Simulation summary

1. bare copper(111), reaction Ru(PhEt)(Et-chd) → Ru(PhEt)* + Et-chd* (Ru(PhEt)(Et-chd) = (1-ethyl-1,4-cyclohexadiene)(ethylbenzene)ruthenium) at a full inhibitor layer of aniline (bound by aniline → C6H6N* + ½ H2; 5.4 per nm²), 1.48 nm² surface unit cell, gas-phase pressure of 10 Pa: transition-state theory on optB88-vdW//r²SCAN+rVV10 (remark: not checked against measurements; a surface atom is drawn up, over an unknown barrier; from a constrained structure, not a true saddle; with estimated vibrations) Arrhenius activation energy at 250 °C, relative to the adsorbed state 3.46 eV, log10 of the forward rate constant from the adsorbed state (s⁻¹) at 250 °C -17.5, log10 of the fraction of impinging molecules that react at 250 °C -28.8
2. amorphous SiO2 film surface with an areal OH density of 4.1/nm², H2 adsorbed on a full inhibitor layer of CF3COOH (bound by CF3COOH + OH* → C2O2F3* + H2O; 3.4 per nm²), in-plane cell area 1.45 nm²: ωB97M-V//r²SCAN+rVV10 (remark: r2SCAN+rVV10 missed its lab check on layers' densities and losses; one patch of a glass that a learned potential made; the slab has a lower form) ΔE_ads for the molecularly adsorbed state (negative = stable) -0.12 eV
3. bare tungsten(110), Mo(CO)6 adsorbed on a full inhibitor layer of aniline (bound by aniline → C6H6N* + ½ H2; 2.7 per nm²), less one molecule per cell,, 1.48 nm² surface unit cell, gas-phase pressure of 10 Pa: transition-state theory on rev-vdW-DF2//r²SCAN+rVV10 (remark: not checked against measurements; with estimated vibrations) log10 of the equilibrium site occupancy (fraction of sites) by the intact molecule at 250 °C, neglecting reactions -10.6
4. amorphous HfO2 with 6.7 OH per nm², inhibitor layer of dichlorodimethylsilane (bound by SiMe2Cl2 + H* → SiC2H6Cl* + HCl), 1.19 nm² cell: rev-vdW-DF2//r²SCAN+rVV10 (remark: r2SCAN+rVV10 missed its lab check on layers' densities and losses; one patch of a glass that a learned potential made) saturation coverage, until sites run out or further molecules gain over 1.1 eV less than the first 3.3 molecules per nm²
5. bare Mo(110), reaction Ta(NtBu)(NMe2)3 → Ta(NtBu)(NMe2)2* + NMe2* (Ta(NtBu)(NMe2)3 = (tert-butylimido)tris(dimethylamido)tantalum) at a full inhibitor layer of (dimethylamino)trimethylsilane (bound by SiMe3(NMe2) → SiC5H14N* + ½ H2; 2.0 per nm²), less one molecule per cell,, 1.54 nm² cell: rev-vdW-DF2//r²SCAN+rVV10 (remark: not checked against measurements) transition-state level, with the zero of energy at the separated reactants -1.47 eV, ΔE‡ (from the adsorbed state) 0.77 eV, ΔETS, inhibited minus uninhibited surface, each at its best site 1.93 eV, reaction energy to the adsorbed products, relative to the separated reactants -1.96 eV
6. (0001) surface of β-Si3N4 bearing 6.0 chlorine atoms and 6.0 NH groups per square nanometer, reaction N-H* + HfCp(NMe2)3 → N-Hf(C5H5)(NMe2)2* + HNMe2 (HfCp(NMe2)3 = (cyclopentadienyl)tris(dimethylamido)hafnium), 1.50 nm² surface unit cell, gas-phase pressure of 10 Pa: transition-state theory on rev-vdW-DF2//r²SCAN+rVV10 (remark: this method missed its lab check on sticking probabilities; a higher saddle may lie on the way; an unconfirmed saddle; an upper limit; with estimated vibrations) log10 of the forward rate constant from the adsorbed state (s⁻¹) at 250 °C -23.7
7. Cu2O(100) with 5.6×10¹⁴ cm⁻² bridging OH (copper native oxide model), bis(ethylcyclopentadienyl)ruthenium adsorbed on a full inhibitor layer of 3-hexyne (bound by hexyne + H* → C6H11*; 2.8 per nm²), 1.43 nm² surface unit cell, gas-phase pressure of 10 Pa: transition-state theory on r²SCAN+rVV10 (remark: not checked against measurements; with estimated vibrations) log10 of the equilibrium site occupancy (fraction of sites) by the intact molecule at 250 °C, neglecting reactions -7.7
8. amorphous Si2N2O with 1.7 NH2, 3.4 OH and 3.4 NH per nm², (1-ethyl-1,4-cyclohexadiene)(ethylbenzene)ruthenium adsorbed, 1.18 nm² cell: r²SCAN+rVV10 (remark: not checked against measurements; one patch of a glass that a learned potential made; the slab has a lower form) ΔE_ads for the molecularly adsorbed state (negative = stable) -0.98 eV
9. clean c-TaN(100), distorted, full inhibitor layer of 3-hexyne (bound by hexyne → C6H9* + ½ H2), 3.2 molecules per nm² in a 1.54 nm² surface cell: r²SCAN+rVV10 (remark: its electronic state is in doubt) mean surface-adsorbate C-Ta bond length 2.12 angstrom, average Bader partial charge of the largest surface-bound fragment of a molecule -1.12 e, inhibitor-induced change in the dipole moment of the cell, relative to the uninhibited surface, positive if its positive end points away from the surface -0.12 e Å
10. bare ruthenium(0001), reaction AlH3(NMe3) → AlH2(NMe3)* + H* (AlH3(NMe3) = trihydrido(trimethylamine)aluminium) at a full inhibitor layer of butanethiol (bound by BuSH → C4H9S* + ½ H2; 5.7 per nm²), less one molecule per cell,, in-plane cell area 1.57 nm²: optB88-vdW//r²SCAN+rVV10 (remark: not checked against measurements; other bonds change too) reaction energy to the adsorbed products, relative to the separated reactants -1.64 eV
11. amorphous Al2O3 with 7.2 F per nm², reaction Ru(dmbd)(CO)3 → Ru(dmbd)(CO)2* + CO (Ru(dmbd)(CO)3 = tricarbonyl(2,3-dimethylbutadiene)ruthenium), 1.11 nm² cell, gas at 10 Pa: transition-state theory on ωB97M-V//r²SCAN+rVV10 (remark: not checked against measurements; one patch of a glass that a learned potential made; the slab has a lower form) Arrhenius desorption energy E_des of the gaseous product, T = 250 °C 0.10 eV, log10 of the desorption rate constant of the gaseous product in s⁻¹ at 250 °C 13.0
12. clean TiN(100) surface, reaction LaCp3 → C15H14La* + H* (by C-H scission, on the surface's metal atoms; LaCp3 = tris(cyclopentadienyl)lanthanum) at a full inhibitor layer of aniline (bound by aniline → C6H6N* + ½ H2; 4.5 per nm²), 1.78 nm² surface unit cell, gas-phase pressure of 10 Pa: transition-state theory on rev-vdW-DF2//r²SCAN+rVV10 (remark: not checked against measurements; assumes that the H is carried off; its electronic state is in doubt; other bonds change too; with estimated vibrations) lg(r_net / s⁻¹) per site, competing pathways excluded, T = 150 °C -28.8, lg(r_net / s⁻¹) per site, competing pathways excluded, T = 250 °C -23.5, lg(r_net / s⁻¹) per site, competing pathways excluded, T = 350 °C -19.9
13. bare Rh(111), reaction SiMe3(NMe2) → SiMe3* + NMe2* (SiMe3(NMe2) = (dimethylamino)trimethylsilane), 0.99 nm² cell: optB88-vdW//r²SCAN+rVV10 (remark: r2SCAN+rVV10 missed its lab check on barriers; from a constrained structure, not a true saddle; its electronic state is in doubt; r2SCAN+rVV10's magnetism here may be an artefact) ΔE‡ (from the adsorbed state) 0.26 eV, transition-state level, with the zero of energy at the separated reactants -1.01 eV
14. amorphous TiO2 film surface with an areal OH density of 4.1/nm², reaction [C5H7O2]* + TiCl4 → Cl* + [C5H7O2]TiCl3* at a full inhibitor layer of acetylacetone (enol) (bound by Hacac + OH* → C5H7O2* + H2O; 2.0 per nm²), less one molecule per cell,, in-plane cell area 1.46 nm²: rev-vdW-DF2//r²SCAN+rVV10 (remark: not checked against measurements; from a constrained structure, not a true saddle; one patch of a glass that a learned potential made) transition-state level, with the zero of energy at the separated reactants -0.11 eV, ΔE‡ (from the adsorbed state) 0.56 eV
15. TiN(111) with a monolayer of O occupying the next N sites and an H:O ratio of 1:3 in that layer, versus amorphous SiO2 with 4.1 OH per nm², initial uptake of (benzene)(1,3-cyclohexadiene)ruthenium with no inhibitor, precursor supplied at 10 Pa: transition-state theory on optB88-vdW//r²SCAN+rVV10 (no better than guessing on published processes) (remark: r2SCAN+rVV10 missed its lab check on sticking probabilities; first steps on ideal surfaces, not a film's selectivity; one patch of a glass that a learned potential made; the limits are for a further step that takes 1 s or no time; the slab has a lower form; this approach missed its lab check on selectivity; uptake on SiO2 may be too low; uptake on oxidised TiN may be too low) lower bound on log10 of the oxidized TiN:SiO2 uptake-rate ratio at 150 °C -11.3, lower bound on log10 of the oxidized TiN:SiO2 uptake-rate ratio at 250 °C -12.1, lower bound on log10 of the oxidized TiN:SiO2 uptake-rate ratio at 350 °C -12.3, upper limit of log10 of the uptake rate on oxidized TiN over that on SiO2 at 150 °C -8.8, upper limit of log10 of the uptake rate on oxidized TiN over that on SiO2 at 250 °C -4.3, upper limit of log10 of the uptake rate on oxidized TiN over that on SiO2 at 350 °C -1.2
16. amorphous MoO3 with 4.1 OH per nm² (a model of molybdenum's native oxide), carrying the product of O-H* + Ru(EtCp)(dmpd) → O-Ru(EtCp)* + Hdmpd, H2 adsorbed, 1.46 nm² cell, gas at 10 Pa: transition-state theory on r²SCAN+rVV10 (remark: not checked against measurements; one patch of a glass that a learned potential made; the precursor's own reaction is doubtful) log10 of the equilibrium site occupancy (fraction of sites) by the intact molecule at 250 °C, neglecting reactions -7.4
17. amorphous Ta2O5 film surface with an areal OH density of 4.7/nm², reaction O-H* + Mo(MeCp)(CO)2(NO) → O-Mo(CO)2(NO)* + MeCpH (Mo(MeCp)(CO)2(NO) = dicarbonyl(methylcyclopentadienyl)(nitrosyl)molybdenum), 1.27 nm² surface unit cell, gas-phase pressure of 10 Pa: transition-state theory on ωB97M-V//r²SCAN+rVV10 (remark: r2SCAN+rVV10 missed its lab check on sticking probabilities; an upper limit; one patch of a glass that a learned potential made; the slab has a lower form) Arrhenius activation energy at 250 °C, relative to the adsorbed state 1.59 eV, log10 of the forward rate constant from the adsorbed state (s⁻¹) at 250 °C -2.1, log10 of the fraction of impinging molecules that react at 250 °C -7.8
18. H-passivated Si(110) with a single H bonded to every outermost Si atom, reaction Si-H* + MoOCl4 → Si-Cl* + MoHOCl3, in-plane cell area 1.25 nm²: optB88-vdW//r²SCAN+rVV10 (remark: r2SCAN+rVV10 missed its lab check on barriers; the path was followed in a higher electronic state) transition-state level, with the zero of energy at the separated reactants 0.60 eV
19. native oxide of Co metal (wurtzite CoO(0001) model, 5.7 bridging OH groups per nm²), reaction O-H* + HfCp(NMe2)3 → O-Hf(C5H5)(NMe2)2* + HNMe2 (HfCp(NMe2)3 = (cyclopentadienyl)tris(dimethylamido)hafnium), 1.40 nm² surface unit cell, gas-phase pressure of 10 Pa: transition-state theory on optB88-vdW//r²SCAN+rVV10 (remark: r2SCAN+rVV10 missed its lab check on sticking probabilities; an upper limit; no saddle was found; this method nearly closes the oxide's gap) log10 of the fraction of impinging molecules that react at 250 °C 0.0
20. amorphous WO3 with 4.1 OH/nm² (model of the native oxide on W), reaction O-H* + HfCl4 → O-HfCl3* + HCl at a full inhibitor layer of trimethoxy(propyl)silane (bound by Si(nPr)(OMe)3 + H* → SiC5H13O2* + CH4O; 2.0 per nm²), in-plane cell area 1.46 nm²: optB88-vdW//r²SCAN+rVV10 (remark: not checked against measurements; a higher saddle may lie on the way; an unconfirmed saddle; one patch of a glass that a learned potential made) transition-state level, with the zero of energy at the separated reactants 0.26 eV, ΔE‡ (from the adsorbed state) 1.27 eV, ΔETS, inhibited minus uninhibited surface, each at its best site 1.04 eV
21. Ru(0001) surface covered by disordered RuO2 with 3.8 OH/nm² (Ru native-oxide model), reaction Hf(NEtMe)4 → C12H31HfN4* + H* (by C-H scission; Hf(NEtMe)4 = tetrakis(ethylmethylamido)hafnium), in-plane cell area 1.57 nm²: r²SCAN+rVV10 (remark: a structure isn't fully relaxed; one patch of a glass that a learned potential made) dTS(C–H) of the bond cleaved in the reaction 1.61 angstrom, lower limit on the imaginary-mode wavenumber at the TS 443 1/cm
22. m-ZrO2(-111) hydroxylated with 4.5 bridging OH nm⁻², reaction [C6H5N]H* + Zr(NMe2)4 → [C6H5N]Zr(NMe2)3* + HNMe2 (Zr(NMe2)4 = tetrakis(dimethylamido)zirconium) at a full inhibitor layer of aniline (bound by aniline + OH* → C6H6N* + H2O; 2.3 per nm²), less one molecule per cell,, 1.33 nm² surface unit cell, gas-phase pressure of 10 Pa: transition-state theory on rev-vdW-DF2//r²SCAN+rVV10 (remark: not checked against measurements; with estimated vibrations) log10 of the forward rate constant from the adsorbed state (s⁻¹) at 250 °C 1.8
23. bare Pt(111), reaction C4H7O* + H2O → butanal + OH* at a full inhibitor layer of butanal (bound by butanal → C4H7O* + ½ H2; 5.4 per nm²), 1.67 nm² cell, gas at 10 Pa: transition-state theory on r²SCAN+rVV10 (remark: this method missed its lab check on layers' densities and losses; other bonds change too; the loss may only thin the layer) lg(r_net / s⁻¹) per site, competing pathways excluded, T = 150 °C -15.3, lg(r_net / s⁻¹) per site, competing pathways excluded, T = 250 °C -12.1, lg(r_net / s⁻¹) per site, competing pathways excluded, T = 350 °C -10.1, lg(r_net / s⁻¹) per site, competing pathways excluded, T = 450 °C -8.5
24. bare Co(0001), dicarbonyl(cyclopentadienyl)cobalt adsorbed on a full inhibitor layer of aniline (bound by aniline → C6H6N* + ½ H2; 2.0 per nm²), less one molecule per cell,, 1.47 nm² cell, gas at 10 Pa: transition-state theory on r²SCAN+rVV10 (remark: not checked against measurements; with estimated vibrations) log10 of the equilibrium site occupancy (fraction of sites) by the intact molecule at 250 °C, neglecting reactions 0.0